Computed values

[r2SCAN+rVV10] CdCe3Rb3S8 (R-3m, #166): volume = 29 Å^3/atom
[r²SCAN] Al2AuCu2 (C2/m, #12): avg. Bader charge (Cu) = -0.59 e, avg. Bader charge (Au) = -2.02 e, avg. Bader charge (Al) = 1.60 e